Relaxed structures from a DFT study of the aqueous cleavage of the Si-N bond of SiF3-N(SiH3)2 (a cluster model of silicon nitride) by OH⁻; 6 further explicit waters

They can include metastable forms and fragments. Learned potentials proposed many of the starting structures.

The reactants' complex (3 F, 19 H, 1 N, 7 O and 3 Si atoms, charge -1, singlet), relaxed in B3LYP-D4 in a continuum of water:
33
pbc="F F F"
F -1.111 0.504 3.308
Si -0.189 0.926 2.068
F 0.099 -0.472 1.369
F 1.169 1.429 2.72
N -0.982 2.087 1.15
Si -2.721 1.955 0.838
Si -0.216 3.524 0.461
O 1.567 -3.149 1.119
O 2.912 -1.257 -0.416
O 1.716 1.186 -0.205
O 1.285 -1.897 -2.571
O -0.311 0.439 -2.03
O -1.938 -1.509 -0.949
O -0.101 -3.328 -0.849
H -2.966 2.405 -0.55
H -3.115 0.539 1.011
H -3.484 2.811 1.775
H 0.031 3.372 -0.988
H 1.037 3.821 1.183
H -1.187 4.631 0.651
H 0.879 -3.27 0.369
H 2.516 -1.896 0.225
H 2.442 -1.478 -1.258
H 2.351 1.824 -0.561
H 2.196 0.316 -0.209
H 0.749 -2.51 -1.969
H 0.769 -1.063 -2.559
H 0.336 0.748 -1.359
H -0.916 -0.18 -1.556
H -1.253 -2.267 -0.877
H -2.266 -1.369 -0.049
H -0.393 -4.216 -1.099
H 1.096 -2.658 1.808

The products' complex (3 F, 19 H, 1 N, 7 O and 3 Si atoms, charge -1, singlet), relaxed in B3LYP-D4 in a continuum of water:
33
pbc="F F F"
F 0.317 -2.925 -1.557
Si -1.18 -2.176 -1.228
F -2.717 -1.453 -0.934
F -1.792 -2.818 -2.612
N 1.12 -0.066 1.173
Si 1.033 -1.338 2.357
Si 2.442 1.037 0.928
O -1.352 -3.021 0.2
O -1.212 1.582 1.648
O -3.332 -0.27 1.505
O -0.445 -0.686 -1.307
O 1.601 0.272 -2.784
O -1.639 1.729 -1.101
O 0.628 2.806 -2.318
H -0.355 -1.488 2.855
H 1.473 -2.65 1.815
H 1.922 -0.96 3.482
H 3.459 0.516 -0.025
H 1.932 2.321 0.389
H 3.091 1.269 2.24
H -0.616 -3.622 0.382
H -0.364 1.079 1.62
H -1.092 2.277 2.311
H -3.128 -0.703 0.653
H -2.614 0.389 1.617
H -1.524 1.838 -0.132
H -1.011 0.126 -1.232
H 2.452 0.047 -2.382
H 0.614 -0.286 0.299
H 1.071 1.938 -2.491
H -0.872 2.197 -1.506
H 1.169 3.226 -1.632
H 0.917 -0.188 -2.233

An intermediate (3 F, 19 H, 1 N, 7 O and 3 Si atoms, charge -1, singlet), relaxed in B3LYP-D4 in a continuum of water:
33
pbc="F F F"
F 0.889 -1.375 0.36
Si 0.688 0.16 1.153
F 1.77 0.783 0.059
F 0.559 1.717 1.844
N 1.286 -0.515 2.648
Si 1.534 0.546 4.012
Si 1.606 -2.228 2.752
O 0.643 2.225 -2.125
O -1.772 2.313 -0.756
O -0.92 0.223 0.732
O -2.802 0.506 -2.643
O 0.255 -2.187 -2.204
O -2.179 -1.593 -0.892
O -0.203 0.148 -3.662
H 2.09 -0.272 5.121
H 2.518 1.622 3.738
H 0.28 1.159 4.517
H 0.418 -3.058 2.433
H 2.742 -2.67 1.905
H 1.977 -2.53 4.158
H -1.508 1.624 -0.093
H -2.146 3.05 -0.252
H -0.21 2.401 -1.662
H -1.301 -0.523 0.203
H 1.194 1.807 -1.439
H -1.965 0.374 -3.141
H -2.583 1.23 -2.017
H 0.641 -1.883 -1.36
H 0.176 -1.373 -2.754
H -1.413 -1.965 -1.384
H -2.52 -0.896 -1.5
H 0.175 0.923 -3.168
H 0.082 0.254 -4.582

An intermediate (3 F, 19 H, 1 N, 7 O and 3 Si atoms, charge -1, singlet), relaxed in B3LYP-D4 in a continuum of water:
33
pbc="F F F"
F 0.795 -2.529 1.016
Si 0.578 -0.886 0.614
F 0.797 -0.416 2.243
F -1.121 -1.042 0.975
N 2.366 -0.679 0.215
Si 3.372 -2.071 0.336
Si 3.004 0.874 -0.16
O 0.138 -1.2 -1.05
O -2.252 -1.648 -2.099
O 0.287 0.957 0.3
O -3.373 0.77 -1.446
O -2.993 0.796 1.348
O -0.937 1.904 -1.816
O -0.95 2.468 2.101
H 4.76 -1.708 -0.068
H 3.486 -2.635 1.71
H 2.965 -3.186 -0.564
H 2.874 1.876 0.933
H 2.429 1.486 -1.389
H 4.467 0.744 -0.419
H -0.692 2.33 3.025
H -3.376 0.803 -0.464
H -2.617 -2.433 -1.665
H -0.081 1.513 1.047
H -1.347 -1.518 -1.69
H 0.915 -1.256 -1.62
H -1.858 1.53 -1.755
H -3.688 0.472 1.941
H -2.341 0.059 1.269
H -0.17 1.251 -0.548
H -0.575 1.553 -2.644
H -3.069 -0.146 -1.663
H -1.794 1.968 1.989

An intermediate (3 F, 19 H, 1 N, 7 O and 3 Si atoms, charge -1, singlet), relaxed in B3LYP-D4 in a continuum of water:
33
pbc="F F F"
F 2.773 0.903 1.489
Si 1.348 0.009 1.275
F 2.156 -1.435 1.73
F 0.924 0.252 2.921
N -0.365 -1.165 1.194
Si -1.563 -0.764 2.468
Si -0.007 -2.916 1.036
O 0.392 1.395 0.807
O -0.275 2.242 -2.992
O -1.883 1.83 -0.69
O 1.631 -0.329 -0.404
O 0.226 -0.485 -2.661
O 1.511 3.066 -1.022
O -2.136 -0.873 -1.254
H -2.846 -1.391 2.057
H -1.766 0.692 2.567
H -1.14 -1.369 3.746
H 0.96 -3.154 -0.05
H 0.44 -3.453 2.335
H -1.288 -3.579 0.678
H 0.176 1.946 1.572
H -1.099 1.644 -0.12
H -0.089 1.277 -3.018
H 0.418 2.593 -2.385
H 2.424 2.782 -1.177
H 2.301 -1.016 -0.519
H -1.472 2.069 -1.551
H 0.731 -1.054 -3.261
H 0.76 -0.431 -1.818
H 1.162 2.443 -0.333
H -0.828 -0.914 0.301
H -1.37 -0.904 -1.867
H -2.209 0.089 -1.054

An intermediate (3 F, 19 H, 1 N, 7 O and 3 Si atoms, charge -1, singlet), relaxed in B3LYP-D4 in a continuum of water:
33
pbc="F F F"
F 1.511 2.117 -2.261
Si 1.088 1.144 -0.943
F 0.38 2.427 -0.219
F 0.155 0.23 -1.945
N 2.721 0.686 -0.617
Si 3.927 0.883 -1.871
Si 3.2 0.134 0.974
O -1.407 0.975 1.947
O -2.68 -0.268 -1.512
O 0.477 0.147 0.452
O -0.004 -2.315 0.157
O -3.161 1.889 0.049
O -2.647 -1.342 2.638
O -2.526 -2.218 0.211
H 3.438 0.374 -3.173
H 4.38 2.287 -2.035
H 5.109 0.072 -1.485
H 2.846 -1.281 1.241
H 2.644 0.991 2.046
H 4.68 0.244 1.039
H -2.05 1.387 1.316
H -1.753 -0.15 -1.781
H -2.657 -1.053 -0.865
H 0.308 -0.872 0.304
H -0.28 0.508 1.059
H -1.051 -2.346 0.144
H 0.283 -2.624 -0.715
H -3.006 1.125 -0.574
H -2.838 2.67 -0.425
H -3.572 -1.191 2.882
H -2.672 -1.737 1.696
H -2.977 -3.046 -0.003
H -1.867 0.153 2.266

An intermediate (3 F, 19 H, 1 N, 7 O and 3 Si atoms, charge -1, singlet), relaxed in B3LYP-D4 in a continuum of water:
33
pbc="F F F"
F 0.392 -2.244 1.532
Si 1.291 -1.869 0.15
F 2.701 -2.446 0.892
F 0.986 -3.395 -0.544
N -0.457 -1.272 -0.663
Si -0.226 -0.288 -2.144
Si -1.631 -2.607 -0.889
O 1.527 -0.218 0.879
O -1.72 2.763 -0.317
O -1.876 0.482 0.918
O 2.114 -1.269 -1.24
O 2.554 1.971 -0.132
O -0.056 0.905 2.536
O 0.553 3.272 1.162
H 0.553 0.929 -1.868
H 0.307 -1.098 -3.255
H -1.596 0.136 -2.545
H -1.673 -3.506 0.277
H -2.965 -1.976 -1.047
H -1.315 -3.335 -2.136
H 0.914 0.162 1.605
H -2.471 3.322 -0.069
H 2.434 2.051 -1.09
H -1.873 1.875 0.158
H -2.731 0.166 1.239
H -0.923 0.707 1.939
H 2.382 -1.97 -1.848
H 1.844 2.544 0.268
H -0.96 -0.617 0.017
H 0.409 2.561 1.824
H -0.196 0.517 3.412
H -0.253 3.203 0.59
H 1.963 0.544 0.388
